short-circuited Pt(111)/Hf$_{0.5}$Zr$_{0.5}$O$_2$(111)/Pt(111) capacitor with the film in the ferroelectric Pca2_1 phase, 6 cation planes thick, ordered alloy, fcc Pt strained to fit the film, abrupt single-domain model, polarization counted from cubic fluorite, with Si in place of all the outermost cations at its top interface, polarized away from the top interface, at the interface that the polarization points toward by r²SCAN+rVV10 (remark: not checked against measurements; an electrode reconstructed; the film became distorted at an interface) => surface density of contacts between the film's Hf and the electrode's Pt 13.3 per nm², shortest distance from a film hafnium atom to an electrode platinum atom 2.93 Å, interatomic distance averaged over Hf(film)···Pt(electrode) contacts 3.33 Å